Compound, Space group, System, Functional, Result
gallium telluride, -, "two-dimensional structure, -0.75% in-plane biaxial strain", WC, CBM effective mass 0.28 m₀
hexagonal boron nitride, -, "(0001)-plane biaxial strain: -3%, cell clamped out of plane", rev-vdW-DF2, E_strain 58.98 meV/atom; mean in-plane normal stress in the tension-positive convention -37.34 GPa
Ba2TiPbO6, P4/mmm, -, MACE-MPA-0+D3(BJ) (machine-learned potential), ΔE_f -2.60 eV atom⁻¹
orthorhombic Cu2ZnCrO4, "C2221, no. 20", -, PBE+U, maximum local spin moment 2.160 μ_B
tetragonal Ca4ZnO5, "I4/m, no. 87", -, revPBE, atomic volume 13.7 Å³/atom
cubic LiRhPtBi, "F-43m, no. 216", -, PW91, theoretical VBM–CBM gap 0.00 eV
orthorhombic ordered Ge0.5Sn0.5O2, "Cmmm, no. 65", +3% strain applied along the [010] axis, rigid-ion Morse (force field), E_strain 12.51 meV/atom; σ_uniaxial (tensile > 0) 12.13 GPa
tetragonal FePtNi6, "P4/mmm, no. 123", -, BLYP, density of states N(E) averaged over approximately E_F ± 0.2 eV 1.183 states/eV per atom; spin polarisation in the vicinity of the Fermi level -63.53 %; maximum local spin moment 2.758 μ_B
Hf2CrN3, C2/m, C2/m order, GGA-PBE, density of states N(E) averaged over approximately E_F ± 0.4 eV 0.354 states/eV per atom; spin polarisation in the vicinity of the Fermi level -34.81 %; maximum local spin moment 1.439 μ_B
Co4Ag3Al7, P3m1, -, GGA-PBE, ρ_calc 6.114 g cm⁻³; nearest-neighbor distance averaged over all atoms 2.536 angstrom; lattice constant a 2.825 angstrom; c 29.40 angstrom; mean distance between the silver site and the 12 closest atoms 2.836 angstrom
trigonal Cu2InAlO4, "P-3m1, no. 164", -, HSE06, theoretical direct band gap 3.167 eV
tetragonal LaTiO2Se, "P4/mmm, no. 123", -, r²SCAN, theoretical VBM–CBM gap 0.00 eV